First-principles data

We ran HSE06 on r2SCAN geometries on an O atom (neighbours Ga at 1.82 Å (which has 4 O), In at 2.11 Å (5 O), In at 2.12 Å (4 O); 2.46 Å from the defect) at an O vacancy holding one H (charge 0; as H on metal; the missing O was bonded to 1 In, 1 Ga and 1 Zn; nearest metals Zn at 1.7 Å, In at 2.1 Å, Ga at 2.5 Å, Zn at 3.2 Å and Zn at 3.5 Å) in amorphous InGaZnO4 (cooled at 270 K/ps) (remark: a learned potential made the glass; this form is never the stable one in HSE06) and found that its N_s↑ − N_s↓ in the atom's PAW sphere is 0.005 electrons and its α minus β p-electron population in the atom's PAW sphere is 0.053 electrons.